DFT results

Task: estimate the r²SCAN+rVV10 result for MnRhSe4 [P2/m].
Answer: plasma frequency ω$_{p}$ 2.68 eV, RMS Fermi velocity 3.62 ×10⁵ m/s, electrical resistivity times electron MFP 26.4 ×10⁻¹⁶ Ω m², minimum plasma frequency 2.10 eV, largest principal plasma frequency 2.97 eV and ρλ along the most favorable axis 21.6 ×10⁻¹⁶ Ω m²